Task: estimate the HSEsol result for the calcium-chlorine pair (CaGa–ClO) in β-Ga$_2$O$_3$ (in its lowest form at each charge) (remark: not checked against measurements).
Answer: relaxation volume in charge state 0 20.9 Å3, formation energy sensitivity to equibiaxial tensile strain in the (001) plane for the defect with charge 0, ∂E$_{form}$/∂ε -304 meV/% and dE_f/dε (uniaxial stress ∥ [100], tensile ε > 0, q = 0) -66 meV/%